Calculated properties

LiSrCO₃F (P6̄, hexagonal) | PET-MAD, harmonic (on a structure that the potential relaxed and DFT didn't) | lowest optical phonon at Γ (negative if imaginary) by a learned potential 121 cm⁻¹ | highest phonon at Γ without the LO shift by a learned potential 1437 cm⁻¹ | lowest phonon among the waves that double the cell (negative if imaginary) by a learned potential -51 cm⁻¹ | most imaginary phonon (negative, or 0 if there is none) by a learned potential -51 cm⁻¹ | top of the phonon spectrum by a learned potential 1542 cm⁻¹
A15 Nb₃Te | r2SCAN+rVV10, from the optical spectrum | plasma energy of the free electrons 4.62 eV
InLuNa₂O₄ (C2/m, monoclinic) | r2SCAN+rVV10 | formation energy -2.50 eV per atom
YAgS2 (R-3m) | r2SCAN, averaged at 300 K | mean hole mass 0.68 mₑ